Calculated properties

Sc₂In₄O₉ (P3̄c1) was studied in PBEsol, where its volumetric mass density equals 6.21 g/cm3 and its energy relative to the most stable decomposition products equals 48 meV per atom.

Within r2SCAN, Li₃Mo₁₅Se₁₉ (P2₁/m) is found to have a volumetric mass density of 6.03 g/cm3, an energy relative to the most stable decomposition products of 26 meV per atom, an atomization energy per atom of 4.40 eV atom⁻¹ and a density of states at the Fermi level of 0.37 per eV per atom.

Bi₁₆MnSn₁₅O₅₆ (P1̄) was studied in r2SCAN, where its volumetric mass density equals 8.36 g/cm3, its energy relative to the most stable decomposition products equals 17 meV per atom and its atomization energy per atom equals 4.44 eV atom⁻¹.

Within r2SCAN, ZrGeSi (Cmcm) is found to have a volumetric mass density of 6.07 g/cm3, an energy relative to the most stable decomposition products of 6 meV per atom, an atomization energy per atom of 5.39 eV atom⁻¹ and a density of states at the Fermi level of 0.20 per eV per atom.